We ran HSE06 on a Fe-for-Al substitution in rhombohedral lanthanum aluminum oxide [R3̄c, No. 167] (total magnetization (μB): 5 for q = 0, 4 for q = -1) and found that its mass-weighted structural difference ΔQ = (Σ mi ΔR_i²)^½ between charge states 0 and -1 is 2.06 amu^½ Å and its largest atomic displacement between the 0 and -1 charge states is 0.08 Å.
When the etch step (*N)2(*NH)Si(NH2) + HF(g) + H2O(g) → (*N)2SiF(NH2)···*NH2 + H2O(g) (HF adding across the Si-N back bond (to *NH), with H2O as the proton's relay) on β-Si₃N₄(0001) with 6.0 × 10^14 cm⁻² NH₂ and 6.0 × 10^14 cm⁻² NH (simulation cell with a 1.50 nm² cross-section parallel to the surface) is calculated with rev-vdW-DF2//r2SCAN+rVV10 (remark: r2SCAN+rVV10 missed its lab check on barriers; a better way to the gas may need less; a lower path may exist), the largest cumulative energy rise from any state to a later one on the reaction and desorption pathway is 1.91 eV.
We ran detailed balance with unit sticking on rev-vdW-DF2 on AlFI2 adsorbed on Al-terminated Ni2Al3(10-11) (remark: this method missed its lab check on binding energies) and found that its log10 k_des (s⁻¹) at 200 °C is -11.8, its log10 k_des (s⁻¹) at 300 °C is -6.8 and its log10 k_des (s⁻¹) at 400 °C is -3.4.
When an O atom (neighbours Zn at 1.93 Å (which has 4 O), Zn at 1.97 Å (4 O), Zn at 2.02 Å (4 O), Zn at 2.05 Å (4 O)) in amorphous ternary oxide containing gallium and zinc in a mole ratio of 1 to 5 (quenched, defect-free, sample ID 2, 1 eV broadening applied, energy calibrant: measured ZnO peak) is calculated with r2SCAN with half a core hole (remark: not checked against measurements; a learned potential made the glass), the X-ray absorption cross-section σ at O K-edge peak 1 of 2 is 1.36 Mb and the O K-edge XAS intensity at the top of peak 2 of 2 (as a cross section) is 0.47 Mb.
We ran RPBE//rev-vdW-DF2 on the reaction Ni(iPr-amd)* + H* → Ni* + HiPr-amd* on Al-terminated NiAl(100) (HiPr-amd: N,N'-diisopropylacetamidine, iPr-amd: N,N'-diisopropylacetamidinate) (remark: this method puts whole depositions too far uphill) and found that its reaction energy with each species adsorbed separately is -0.04 eV.
We ran r²SCAN on an In atom (bonded to 5 O; 3.99 Å from the defect) at interstitial H (charge +1; as a hydroxyl; nearest metals In at 2.3 Å, Ga at 2.4 Å, Ga at 2.7 Å, In at 3.0 Å and In at 3.2 Å) in amorphous ternary oxide containing indium and gallium in a mole ratio of 2 to 1 (remark: such values missed their lab check, which had only other elements; a learned potential made the glass) and found that its C_Q (e²qQ/h) of ¹¹⁵In is -272 MHz and its EFG asymmetry parameter η is 0.59.
We ran rev-vdW-DF2 on a single Cl atom adsorbed on monolayer 1T-PtSe₂ (remark: not checked against measurements) and found that its adsorption energy relative to the free atom (negative = bound) is -1.449 eV.
When SiH₃ on the Si-terminated (111) facet of TiSi₂ (C54 structure) after preadsorption of 10.3 CH₃ per nm² (1.36 nm² of surface per periodic cell) is calculated with rev-vdW-DF2 (remark: the surface itself rearranges; the layer has a lower arrangement that the search missed; may include a further rebuilding of the surface), the net QTAIM charge on the adsorbate is -0.32 e, the Δφ on adsorption is 0.14 eV and the harmonic ν_max of the adsorbate is 2161 cm^-1.
We ran r2SCAN+rVV10 on wurtzite ZnO alloyed with Be at 8.33% of the cation sites ((0001) film, -3% biaxial strain, one Zn₄₄Be₄O₄₈ SQS, lowest-barrier unconstrained switching path found, 48 f.u.) (remark: not checked against measurements) and found that its polarization reversal barrier is 76.7 meV per formula unit.
We ran r2SCAN+rVV10 on the band of the symmetric Ir-O stretch of OH bonded to two Ir (one mode per cell) at the reacting site before the step OH* → O* + H* (earlier: OH is adsorbed alone) on uncovered (111) face of iridium (cell covering 1.0 square nanometres) (remark: not checked against measurements) and found that its IR band intensity per simulation cell (electric field along the surface normal) is 5.5 km/mol.
We ran HSE06 on a W-for-Ga substitution in IGZO [P2/m, No. 10] (Ga and Zn ordered in rows, charge +1, spin 1, about Cs symmetry, nucleus: O with 1 W at 2.03 Å and 3 In at 2.21 to 2.26 Å, 2.03 Å from the atom with the most spin) and found that its isotropic hyperfine interaction with the oxygen-17 nucleus is 0.46 MHz, its ¹⁷O anisotropic hfi parameter (A∥ − a)/2 is 3.11 MHz, its e²qQ/h for ¹⁷O is -0.94 MHz, its EFG asymmetry parameter η is 0.30, its Voronoi spin population of the atom is 0.099 electrons and its p-projected spin magnetization within the atom's PAW sphere is 0.030 electrons.
We ran harmonic transition-state theory on rev-vdW-DF2 on the reaction SiHCl₃* → SiCl₃* + H* on Ni/Si-terminated NiSi(111) precovered with 1.9 (EtCp) per nm² (1.54 nm² of surface per periodic cell) (remark: this method missed its lab check on clean surfaces' barriers; the saddle is mainly another motion than the bond's breaking; may be too fast, as any rise to the separated fragments isn't counted) and found that its log10 of the forward rate constant in s⁻¹ at 200 °C is 9.0, its log10 of the forward rate constant in s⁻¹ at 300 °C is 9.5 and its log10 of the forward rate constant in s⁻¹ at 400 °C is 9.9.
When Ca on Hf's site next to a vacancy of O in monoclinic HfO2 [P21/c] (charge +1, spin 1/2, on the O site with 3 Hf at a mean 2.08 Å, about C1 symmetry, nucleus: Ca with 6 O at 2.20 to 2.32 Å, part of the defect, 2.26 Å from the atom with the most spin) is calculated with HSE06 (remark: this charge is never the stable one; the isotropic part lacks core polarization), the a_iso for calcium-43 is 2.30 MHz and the anisotropic ⁴³Ca hyperfine constant b (A∥ = a + 2b) is -0.66 MHz.
When CC(O)CHC(CF₂)O* → CCCHC(CF₂)O* + O* on θ-CuAl₂(101) (Al/Cu-terminated) is calculated with harmonic transition-state theory on rev-vdW-DF2 (remark: this method missed its lab check on barriers), the log10 of the forward rate constant in s⁻¹ at 200 °C is 5.4, the log10 of the forward rate constant in s⁻¹ at 300 °C is 6.9, the log10 of the forward rate constant in s⁻¹ at 400 °C is 7.9 and the log10 of the reverse reaction rate per site in s⁻¹ at unit coverages and 300 °C is -3.2.
When Cu migration by the vacancy mechanism in AuAl2 [Fm-3m] (on Al's site, paired with a vacancy of Al) is calculated with r²SCAN (remark: this method missed its lab check; an upper bound), the activation energy of diffusion at a fixed vacancy concentration is 0.99 eV.
We ran PBE0-D3(BJ)//ωB97X-D3(BJ) on the gas-phase protolysis W(NH2)3Cl2 + NH3 → W(NH2)4Cl + HCl (remark: the same calculation in ωB97M-V missed its lab check on transition metals' reaction enthalpies; strong spin-orbit coupling is left out) and found that its reaction enthalpy ΔHr (298 K) is 55.9 kJ/mol.